PBE0 predicts that a neutral Se-on-Ge antisite (site 6 of 6) in Ge6SSe4Te (space group P3m1) (48-atom cell) has a computed maximum bandgap in the neighbourhood of the Fermi energy of 0.744 eV, a computed occupied-unoccupied gap of 0.744 eV, a M_tot per cell of 2 μB and a largest atomic spin magnetic moment of 0.929 μB.

r²SCAN gives Al2Ag2SO3 (space group C2) a B0 of 92 GPa.

B3LYP predicts that C substituting for N (site 5 of 7) in Al3B4N7 (space group R3m) (4.76% C) has a computed maximum bandgap in the neighbourhood of the Fermi energy of 2.065 eV, a M_tot per cell of 1 μB and a largest atomic spin magnetic moment of 0.351 μB.

WC gives a neutral Ga vacancy (V_Ga) (site 2 of 2) in Al3Ga2InP6 (space group P3m1) (48-atom supercell) (remark: doubtful) a M_tot per cell of 1.017 μB.